Computed values

[r2SCAN with spin–orbit coupling] rhombohedral ordered Cd₀.₂Zn₀.₈Se (space group R3m, no. 160): undoped conductivity over relaxation time (a, 600 K) = 1.4e-05 ×10¹⁸ per Ω m s, undoped conductivity over relaxation time (c, 600 K) = 1.2e-05 ×10¹⁸ per Ω m s
[HSE06 with spin–orbit coupling] monoclinic Ba₂ZnAsN (space group P2₁/m, no. 11): undoped conductivity over relaxation time (best conducting, 600 K) = 0.00011 ×10¹⁸ per Ω m s, undoped conductivity over relaxation time (second, 600 K) = 2.9e-05 ×10¹⁸ per Ω m s, undoped conductivity over relaxation time (third, 600 K) = 1.2e-05 ×10¹⁸ per Ω m s
[HSE06 with spin–orbit coupling] tetragonal La₃Ta₂N₅Se₂ (space group I4/mmm, no. 139): undoped conductivity over relaxation time (a, 300 K) = 3.1e-06 ×10¹⁸ per Ω m s, undoped conductivity over relaxation time (c, 300 K) = 1.2e-07 ×10¹⁸ per Ω m s
[r2SCAN with spin–orbit coupling] TlLuTe2 (space group R-3m) (remark: The undoped crystal's own electrons and holes change the coefficient by 10 μV/K or more up to 10¹⁸ per cm³ at 900 K, and the second set's often at heavier doping and lower temperature too. Those values hang on the gap, and on giving electrons and holes the same relaxation time. r2SCAN usually makes a gap too narrow. HSE06 gives these bands a gap of 0.79 eV): undoped conductivity over relaxation time (300 K) = 1.6e-05 ×10¹⁸ per Ω m s
[HSE06 with spin–orbit coupling] tetragonal tantalum(IV) oxide (space group I4₁/a, no. 88): undoped conductivity over relaxation time (a, 600 K) = 3e-05 ×10¹⁸ per Ω m s, undoped conductivity over relaxation time (c, 600 K) = 3.6e-05 ×10¹⁸ per Ω m s
[HSE06 with spin–orbit coupling] Ba5Bi2OTe (space group P4/mmm): undoped conductivity over relaxation time (300 K) = 0.00053 ×10¹⁸ per Ω m s, undoped conductivity over relaxation time (600 K) = 0.063 ×10¹⁸ per Ω m s, undoped conductivity over relaxation time (900 K) = 0.38 ×10¹⁸ per Ω m s
[HSE06 with spin–orbit coupling] hexagonal Ba₃Co(CN)₃ (space group P6₃/m, no. 176): undoped conductivity over relaxation time (a, 600 K) = 8.8e-05 ×10¹⁸ per Ω m s, undoped conductivity over relaxation time (a, 900 K) = 0.0059 ×10¹⁸ per Ω m s, undoped conductivity over relaxation time (c, 600 K) = 0.00013 ×10¹⁸ per Ω m s, undoped conductivity over relaxation time (c, 900 K) = 0.011 ×10¹⁸ per Ω m s
[r2SCAN with spin–orbit coupling] trigonal ordered CdTe₀.₂Se₀.₈ (space group P3m1, no. 156) (remark: The undoped crystal's own electrons and holes change the coefficient by 10 μV/K or more up to 10¹⁹ per cm³ at 600 K and up to 10¹⁹ at 900 K, and the second set's often at heavier doping and lower temperature too. Those values, of which some even have their sign reversed, hang on the gap, and on giving electrons and holes the same relaxation time. r2SCAN usually makes a gap too narrow. HSE06 gives these bands a gap of 0.58 eV): undoped conductivity over relaxation time (c, 300 K) = 0.0078 ×10¹⁸ per Ω m s, undoped conductivity over relaxation time (c, 600 K) = 0.15 ×10¹⁸ per Ω m s, undoped conductivity over relaxation time (c, 900 K) = 0.43 ×10¹⁸ per Ω m s
[r2SCAN with spin–orbit coupling] tetragonal Ba₂Ca₂Sb₂S (space group I4/mmm, no. 139) (remark: The undoped crystal's own electrons and holes change the coefficient by 10 μV/K or more up to 10¹⁸ per cm³ at 900 K, and the second set's often at heavier doping and lower temperature too. Those values hang on the gap, and on giving electrons and holes the same relaxation time. r2SCAN usually makes a gap too narrow. HSE06 gives these bands a gap of 0.88 eV): undoped conductivity over relaxation time (a, 300 K) = 2.6e-06 ×10¹⁸ per Ω m s, undoped conductivity over relaxation time (c, 300 K) = 4.4e-07 ×10¹⁸ per Ω m s
[r2SCAN with spin–orbit coupling] orthorhombic SrYCuSe₂S (space group Cmcm, no. 63): undoped conductivity over relaxation time (a, 600 K) = 1.6e-05 ×10¹⁸ per Ω m s, undoped conductivity over relaxation time (b, 600 K) = 8.1e-06 ×10¹⁸ per Ω m s, undoped conductivity over relaxation time (c, 600 K) = 6.2e-06 ×10¹⁸ per Ω m s
[r2SCAN with spin–orbit coupling] orpiment (diarsenic trisulfide) (space group P2₁/c, no. 14): undoped conductivity over relaxation time (best conducting, 900 K) = 3.4e-05 ×10¹⁸ per Ω m s, undoped conductivity over relaxation time (second, 900 K) = 2.1e-05 ×10¹⁸ per Ω m s, undoped conductivity over relaxation time (third, 900 K) = 1.8e-05 ×10¹⁸ per Ω m s
[HSE06 with spin–orbit coupling] MgP2 (space group Cmce): undoped conductivity over relaxation time (600 K) = 9.9e-06 ×10¹⁸ per Ω m s